First-principles data

At the r²SCAN level, Li_i at the As-terminated core of the 90° Shockley partial in BAs in F4̄3m (Burgers vector 1/6⟨112⟩, line along ⟨110⟩, glide plane (111), core structure: glide set, with the double-period reconstruction, one defect per 13.5 Å of line) shows a Li nearest-neighbour distance at the dislocation core (q = -2) of 2.23 Å, a Löwdin atomic charge of Li at the dislocation core (defect charge state -2) of 0.73 e, a local magnetic moment of Li at the dislocation core, charge state -2 (Hirshfeld partitioning) of 0.01 μ_B, a distance of the lowest-energy site from the dislocation core centre, charge state -2 of 1.8 Å and a Voronoi excess volume, before segregation, of its most favourable core site at charge -2 of 3.4 %.
According to r2SCAN molecular dynamics, the O primary knock-on atom (PKA) in InGaZnO₄ (layered, Ga/Zn-ordered structure, axes b < a < c, bonded to 2 Ga and 2 Zn, 182-atom cell at 0 K, kicked about 3° off [010], 33° from pointing at a bonded neighbour, on a line that passes 0.2 Å from the O atom 3.3 Å ahead) has a maximum PKA displacement at a recoil energy of 11.9 eV of 2.15 Å, a maximum PKA displacement at a recoil energy of 14.3 eV of 2.41 Å and a maximum PKA displacement at a recoil energy of 15.7 eV of 2.55 Å.